Calculated properties

compound, case, theory, remark, ionic dipole moment per unit volume from formal charges [μC/cm2]
rutile TiO2 with 2 Al for Ti and 1 O vacancy in 16 formula units, "lowest arrangement found, (110) film at -2% biaxial strain, space group Fmm2, the ideal rutile cell's axes a ≤ b", r²SCAN+rVV10, "not checked against measurements; the rutile cell can't hold a distortion that may lower it; for one orientation of the dopants; the cell is polar, so this may be a frozen ferroelectric's response; undoped rutile TiO2 comes out much too soft; includes local shifts around the defects", 1.0